Calculations on alpha-BiB3O6 (C2) (+2.25% biaxial strain in the (100) plane) with PBE yield a calculated minimum direct band gap of 4.154 eV. With PBEsol, we obtain for GeTiO₄ (#216) (remark: doubtful) a calculated minimum direct band gap of 4.368 eV.